Computed values

AMSET without the carriers' screening of phonons (r2SCAN's bands fitted to HSE06's, with spin-orbit coupling) predicts that rock-salt CdS has an electron mobility at 600 K (AMSET) of 45 cm² V⁻¹ s⁻¹, an AMSET-calculated power factor (PF) at 600 K, maximised over electron concentration of 10.6 μW/(cm K²), a Seebeck coefficient calculated with AMSET at 600 K and an electron concentration of 10¹⁹ cm⁻³ of -293 μV/K, a peak n-type ZT at 600 K with an assumed lattice thermal conductivity of 0.42, an AMSET-calculated n-type mobility at 600 K along the axis with the second-highest mobility of 45 cm² V⁻¹ s⁻¹ and an intrinsic electron–polar-phonon scattering rate at 600 K of 162.1 per ps.
AMSET without the carriers' screening of phonons (r2SCAN's bands fitted to HSE06's, with spin-orbit coupling) gives monoclinic ordered ZnSiAs0.5P1.5 in C2 an electron mobility at 600 K (AMSET) of 147 cm² V⁻¹ s⁻¹, an AMSET-calculated power factor (PF) at 600 K, maximised over electron concentration of 39.8 μW/(cm K²), a Seebeck coefficient calculated with AMSET at 600 K and an electron concentration of 10¹⁹ cm⁻³ of -373 μV/K, a peak n-type ZT at 600 K with an assumed lattice thermal conductivity of 1.26, an AMSET-calculated n-type mobility at 600 K along the axis with the second-highest mobility of 139 cm² V⁻¹ s⁻¹ and an intrinsic electron–polar-phonon scattering rate at 600 K of 26.5 per ps.
AMSET without the carriers' screening of phonons (r2SCAN's bands fitted to HSE06's, with spin-orbit coupling) predicts that trigonal NaNiIO6 in P312 has an electron mobility at 600 K (AMSET) of 1 cm² V⁻¹ s⁻¹, an AMSET-calculated power factor (PF) at 600 K, maximised over electron concentration of 2.4 μW/(cm K²), a Seebeck coefficient calculated with AMSET at 600 K and an electron concentration of 10¹⁹ cm⁻³ of -560 μV/K, a peak n-type ZT at 600 K with an assumed lattice thermal conductivity of 0.14, an AMSET-calculated n-type mobility at 600 K along the axis with the second-highest mobility of 1 cm² V⁻¹ s⁻¹ and an intrinsic electron–polar-phonon scattering rate at 600 K of 536.7 per ps.
AMSET without the carriers' screening of phonons (r2SCAN's bands fitted to HSE06's, without spin-orbit coupling) gives BiInS3 in P21/m (temperature: 600, bands: hse06, carriers: electrons, doping: 19) an electron mobility at 600 K (AMSET) of 24 cm² V⁻¹ s⁻¹, an AMSET-calculated n-type mobility at 600 K along the axis with the second-highest mobility of 17 cm² V⁻¹ s⁻¹, a Fröhlich scattering fraction for electrons in the impurity-free crystal at 600 K of 97 %, an intrinsic electron–polar-phonon scattering rate at 600 K of 190.0 per ps, an electron drift mobility μ computed using AMSET at a carrier density of 10¹⁹ cm⁻³ and 600 K of 22 cm² V⁻¹ s⁻¹ and an electrical conductivity at an electron concentration of 10¹⁹ cm⁻³ and 600 K (AMSET) of 35 S/cm.
AMSET without the carriers' screening of phonons (r2SCAN's bands fitted to HSE06's, with spin-orbit coupling) gives orthorhombic Y2Te3 in Fddd an electron mobility at 600 K (AMSET) of 29 cm² V⁻¹ s⁻¹, an AMSET-calculated power factor (PF) at 600 K, maximised over electron concentration of 14.2 μW/(cm K²), a Seebeck coefficient calculated with AMSET at 600 K and an electron concentration of 10¹⁹ cm⁻³ of -370 μV/K, a peak n-type ZT at 600 K with an assumed lattice thermal conductivity of 0.57, an AMSET-calculated n-type mobility at 600 K along the axis with the second-highest mobility of 29 cm² V⁻¹ s⁻¹ and an intrinsic electron–polar-phonon scattering rate at 600 K of 169.1 per ps.
AMSET without the carriers' screening of phonons (r2SCAN's bands fitted to HSE06's, with spin-orbit coupling) gives epsilon-InSe an electron mobility at 600 K (AMSET) of 213 cm² V⁻¹ s⁻¹, an AMSET-calculated power factor (PF) at 600 K, maximised over electron concentration of 5.3 μW/(cm K²), a Seebeck coefficient calculated with AMSET at 600 K and an electron concentration of 10¹⁹ cm⁻³ of -150 μV/K, a peak n-type ZT at 600 K with an assumed lattice thermal conductivity of 0.26, an AMSET-calculated n-type mobility at 600 K along the axis with the second-highest mobility of 193 cm² V⁻¹ s⁻¹ and an intrinsic electron–polar-phonon scattering rate at 600 K of 55.2 per ps.
AMSET without the carriers' screening of phonons (r2SCAN's bands fitted to HSE06's, with spin-orbit coupling) predicts that tetragonal ordered Mg0.5Cd0.5SnP2 in I-4 (temperature: 600, bands: hse06, carriers: electrons, doping: 19) has an electron mobility at 600 K (AMSET) of 413 cm² V⁻¹ s⁻¹, an AMSET-calculated n-type mobility at 600 K along the axis with the second-highest mobility of 414 cm² V⁻¹ s⁻¹, a Fröhlich scattering fraction for electrons in the impurity-free crystal at 600 K of 94 %, an intrinsic electron–polar-phonon scattering rate at 600 K of 25.5 per ps, an electron drift mobility μ computed using AMSET at a carrier density of 10¹⁹ cm⁻³ and 600 K of 221 cm² V⁻¹ s⁻¹ and an electrical conductivity at an electron concentration of 10¹⁹ cm⁻³ and 600 K (AMSET) of 354 S/cm.
AMSET without the carriers' screening of phonons (r2SCAN's bands fitted to HSE06's, with spin-orbit coupling) predicts that monoclinic OsSbTe in P2_1/c has an electron mobility at 600 K (AMSET) of 7 cm² V⁻¹ s⁻¹, an AMSET-calculated power factor (PF) at 600 K, maximised over electron concentration of 16.6 μW/(cm K²), a Seebeck coefficient calculated with AMSET at 600 K and an electron concentration of 10¹⁹ cm⁻³ of -475 μV/K, a peak n-type ZT at 600 K with an assumed lattice thermal conductivity of 0.51, an AMSET-calculated n-type mobility at 600 K along the axis with the second-highest mobility of 5 cm² V⁻¹ s⁻¹ and an intrinsic electron–polar-phonon scattering rate at 600 K of 108.4 per ps.
AMSET without the carriers' screening of phonons (r2SCAN's bands fitted to HSE06's, with spin-orbit coupling) gives tetragonal Zn3BeS4 in I-42m (temperature: 600, bands: hse06, carriers: electrons, doping: 19) an electron mobility at 600 K (AMSET) of 65 cm² V⁻¹ s⁻¹, an AMSET-calculated n-type mobility at 600 K along the axis with the second-highest mobility of 67 cm² V⁻¹ s⁻¹, a Fröhlich scattering fraction for electrons in the impurity-free crystal at 600 K of 96 %, an intrinsic electron–polar-phonon scattering rate at 600 K of 93.5 per ps, an electron drift mobility μ computed using AMSET at a carrier density of 10¹⁹ cm⁻³ and 600 K of 46 cm² V⁻¹ s⁻¹ and an electrical conductivity at an electron concentration of 10¹⁹ cm⁻³ and 600 K (AMSET) of 74 S/cm.
AMSET without the carriers' screening of phonons (r2SCAN's bands fitted to HSE06's, with spin-orbit coupling) predicts that cubic La3Au3Sb4 in I-43d has an electron mobility at 600 K (AMSET) of 188 cm² V⁻¹ s⁻¹, an AMSET-calculated power factor (PF) at 600 K, maximised over electron concentration of 68.5 μW/(cm K²), a Seebeck coefficient calculated with AMSET at 600 K and an electron concentration of 10¹⁹ cm⁻³ of -326 μV/K, a peak n-type ZT at 600 K with an assumed lattice thermal conductivity of 1.31, an AMSET-calculated n-type mobility at 600 K along the axis with the second-highest mobility of 188 cm² V⁻¹ s⁻¹ and an intrinsic electron–polar-phonon scattering rate at 600 K of 26.3 per ps.
AMSET without the carriers' screening of phonons (r2SCAN's bands fitted to HSE06's, with spin-orbit coupling) predicts that CuMg2AlSe4 in I-42m has an electron mobility at 600 K (AMSET) of 109 cm² V⁻¹ s⁻¹, an AMSET-calculated power factor (PF) at 600 K, maximised over electron concentration of 4.3 μW/(cm K²), a Seebeck coefficient calculated with AMSET at 600 K and an electron concentration of 10¹⁹ cm⁻³ of -185 μV/K, a peak n-type ZT at 600 K with an assumed lattice thermal conductivity of 0.22, an AMSET-calculated n-type mobility at 600 K along the axis with the second-highest mobility of 107 cm² V⁻¹ s⁻¹ and an intrinsic electron–polar-phonon scattering rate at 600 K of 74.9 per ps.
AMSET without the carriers' screening of phonons (r2SCAN's bands fitted to HSE06's, with spin-orbit coupling) predicts that monoclinic Tl2ThTe3 in C2/m has an electron mobility at 600 K (AMSET) of 3 cm² V⁻¹ s⁻¹, an AMSET-calculated power factor (PF) at 600 K, maximised over electron concentration of 5.1 μW/(cm K²), a Seebeck coefficient calculated with AMSET at 600 K and an electron concentration of 10¹⁹ cm⁻³ of -506 μV/K, a peak n-type ZT at 600 K with an assumed lattice thermal conductivity of 0.28, an AMSET-calculated n-type mobility at 600 K along the axis with the second-highest mobility of 3 cm² V⁻¹ s⁻¹ and an intrinsic electron–polar-phonon scattering rate at 600 K of 400.7 per ps.
AMSET without the carriers' screening of phonons (r2SCAN's bands fitted to HSE06's, with spin-orbit coupling) gives Ag2Ga2TeSe3 in C2 an electron mobility at 600 K (AMSET) of 257 cm² V⁻¹ s⁻¹, a Seebeck coefficient calculated with AMSET at 600 K and an electron concentration of 10¹⁹ cm⁻³ of -143 μV/K, an AMSET-calculated n-type mobility at 600 K along the axis with the second-highest mobility of 254 cm² V⁻¹ s⁻¹, an intrinsic electron–polar-phonon scattering rate at 600 K of 46.9 per ps, a Fröhlich scattering fraction for electrons in the impurity-free crystal at 600 K of 93 % and an electrical conductivity at an electron concentration of 10¹⁹ cm⁻³ and 600 K (AMSET) of 285 S/cm.
AMSET without the carriers' screening of phonons (r2SCAN's bands fitted to HSE06's, with spin-orbit coupling) predicts that cubic Ca3PbSe4 in Pm-3m has an electron mobility at 600 K (AMSET) of 181 cm² V⁻¹ s⁻¹, an AMSET-calculated power factor (PF) at 600 K, maximised over electron concentration of 1.8 μW/(cm K²), a Seebeck coefficient calculated with AMSET at 600 K and an electron concentration of 10¹⁹ cm⁻³ of -105 μV/K, a peak n-type ZT at 600 K with an assumed lattice thermal conductivity of 0.10, an AMSET-calculated n-type mobility at 600 K along the axis with the second-highest mobility of 181 cm² V⁻¹ s⁻¹ and an intrinsic electron–polar-phonon scattering rate at 600 K of 106.6 per ps.
AMSET without the carriers' screening of phonons (r2SCAN's bands fitted to HSE06's, with spin-orbit coupling) gives β-KSiH3 in Pnma an electron mobility at 600 K (AMSET) of 4 cm² V⁻¹ s⁻¹, an AMSET-calculated power factor (PF) at 600 K, maximised over electron concentration of 4.3 μW/(cm K²), a Seebeck coefficient calculated with AMSET at 600 K and an electron concentration of 10¹⁹ cm⁻³ of -407 μV/K, a peak n-type ZT at 600 K with an assumed lattice thermal conductivity of 0.19, an AMSET-calculated n-type mobility at 600 K along the axis with the second-highest mobility of 3 cm² V⁻¹ s⁻¹ and an intrinsic electron–polar-phonon scattering rate at 600 K of 434.3 per ps.
AMSET without the carriers' screening of phonons (r2SCAN's bands fitted to HSE06's, with spin-orbit coupling) gives trigonal CaZn2P2 in P-3m1 an electron mobility at 600 K (AMSET) of 49 cm² V⁻¹ s⁻¹, an AMSET-calculated power factor (PF) at 600 K, maximised over electron concentration of 28.0 μW/(cm K²), a Seebeck coefficient calculated with AMSET at 600 K and an electron concentration of 10¹⁹ cm⁻³ of -388 μV/K, a peak n-type ZT at 600 K with an assumed lattice thermal conductivity of 0.90, an AMSET-calculated n-type mobility at 600 K along the axis with the second-highest mobility of 68 cm² V⁻¹ s⁻¹ and an intrinsic electron–polar-phonon scattering rate at 600 K of 96.6 per ps.
AMSET without the carriers' screening of phonons (r2SCAN's bands fitted to HSE06's, with spin-orbit coupling) gives cubic Ca6Sn2NF in Fm-3m an electron mobility at 600 K (AMSET) of 124 cm² V⁻¹ s⁻¹, an AMSET-calculated power factor (PF) at 600 K, maximised over electron concentration of 14.5 μW/(cm K²), a Seebeck coefficient calculated with AMSET at 600 K and an electron concentration of 10¹⁹ cm⁻³ of -255 μV/K, a peak n-type ZT at 600 K with an assumed lattice thermal conductivity of 0.58, an AMSET-calculated n-type mobility at 600 K along the axis with the second-highest mobility of 124 cm² V⁻¹ s⁻¹ and an intrinsic electron–polar-phonon scattering rate at 600 K of 73.5 per ps.
AMSET, without screening, in r2SCAN with spin-orbit coupling gives monoclinic Tl2HfTe3 in P2_1/m (temperature: 600, carriers: electrons, doping: 19) an electron mobility at 600 K (AMSET) of 9 cm² V⁻¹ s⁻¹, a Seebeck coefficient calculated with AMSET at 600 K and an electron concentration of 10¹⁹ cm⁻³ of 50 μV/K and an AMSET-calculated power factor (PF) at 600 K, maximised over electron concentration of 6.3 μW/(cm K²).
AMSET without the carriers' screening of phonons (r2SCAN's bands fitted to HSE06's, with spin-orbit coupling) predicts that CuBSeS in Cc has an electron mobility at 600 K (AMSET) of 155 cm² V⁻¹ s⁻¹, an AMSET-calculated power factor (PF) at 600 K, maximised over electron concentration of 20.5 μW/(cm K²), a Seebeck coefficient calculated with AMSET at 600 K and an electron concentration of 10¹⁹ cm⁻³ of -289 μV/K, a peak n-type ZT at 600 K with an assumed lattice thermal conductivity of 0.61, an AMSET-calculated n-type mobility at 600 K along the axis with the second-highest mobility of 175 cm² V⁻¹ s⁻¹ and an intrinsic electron–polar-phonon scattering rate at 600 K of 24.4 per ps.
AMSET, without screening, in r2SCAN with spin-orbit coupling predicts that orthorhombic BiCuTe2 in Pnma (temperature: 600, carriers: electrons, doping: 19) has an electron mobility at 600 K (AMSET) of 21 cm² V⁻¹ s⁻¹, a Seebeck coefficient calculated with AMSET at 600 K and an electron concentration of 10¹⁹ cm⁻³ of -134 μV/K and an AMSET-calculated power factor (PF) at 600 K, maximised over electron concentration of 27.7 μW/(cm K²).
AMSET without the carriers' screening of phonons (r2SCAN's bands fitted to HSE06's, with spin-orbit coupling) predicts that Zn2GaO2N in Cmc21 (temperature: 600, bands: hse06, carriers: electrons, doping: 19) has an electron mobility at 600 K (AMSET) of 71 cm² V⁻¹ s⁻¹, an AMSET-calculated n-type mobility at 600 K along the axis with the second-highest mobility of 71 cm² V⁻¹ s⁻¹, a Fröhlich scattering fraction for electrons in the impurity-free crystal at 600 K of 92 %, an intrinsic electron–polar-phonon scattering rate at 600 K of 91.5 per ps, an electron drift mobility μ computed using AMSET at a carrier density of 10¹⁹ cm⁻³ and 600 K of 48 cm² V⁻¹ s⁻¹ and an electrical conductivity at an electron concentration of 10¹⁹ cm⁻³ and 600 K (AMSET) of 76 S/cm.
AMSET without the carriers' screening of phonons (r2SCAN's bands fitted to HSE06's, with spin-orbit coupling) predicts that monoclinic HfSnO4 in P2/c (temperature: 600, bands: hse06, carriers: electrons, doping: 19) has an electron mobility at 600 K (AMSET) of 16 cm² V⁻¹ s⁻¹, an AMSET-calculated n-type mobility at 600 K along the axis with the second-highest mobility of 19 cm² V⁻¹ s⁻¹, a Fröhlich scattering fraction for electrons in the impurity-free crystal at 600 K of 97 %, an intrinsic electron–polar-phonon scattering rate at 600 K of 209.4 per ps, an electron drift mobility μ computed using AMSET at a carrier density of 10¹⁹ cm⁻³ and 600 K of 13 cm² V⁻¹ s⁻¹ and an electrical conductivity at an electron concentration of 10¹⁹ cm⁻³ and 600 K (AMSET) of 21 S/cm.
AMSET without the carriers' screening of phonons (r2SCAN's bands fitted to HSE06's, with spin-orbit coupling) predicts that Pb2Sb2Te4S in P-3m1 (temperature: 600, bands: hse06, carriers: electrons, doping: 19) has an electron mobility at 600 K (AMSET) of 233 cm² V⁻¹ s⁻¹, an AMSET-calculated n-type mobility at 600 K along the axis with the second-highest mobility of 335 cm² V⁻¹ s⁻¹, a Fröhlich scattering fraction for electrons in the impurity-free crystal at 600 K of 95 %, an intrinsic electron–polar-phonon scattering rate at 600 K of 55.6 per ps, an electron drift mobility μ computed using AMSET at a carrier density of 10¹⁹ cm⁻³ and 600 K of 163 cm² V⁻¹ s⁻¹ and an electrical conductivity at an electron concentration of 10¹⁹ cm⁻³ and 600 K (AMSET) of 264 S/cm.
AMSET without the carriers' screening of phonons (r2SCAN's bands fitted to HSE06's, with spin-orbit coupling) gives tetragonal NaGaTe2 in I4/mcm an electron mobility at 600 K (AMSET) of 52 cm² V⁻¹ s⁻¹, an AMSET-calculated power factor (PF) at 600 K, maximised over electron concentration of 4.2 μW/(cm K²), a Seebeck coefficient calculated with AMSET at 600 K and an electron concentration of 10¹⁹ cm⁻³ of -211 μV/K, a peak n-type ZT at 600 K with an assumed lattice thermal conductivity of 0.20, an AMSET-calculated n-type mobility at 600 K along the axis with the second-highest mobility of 50 cm² V⁻¹ s⁻¹ and an intrinsic electron–polar-phonon scattering rate at 600 K of 140.7 per ps.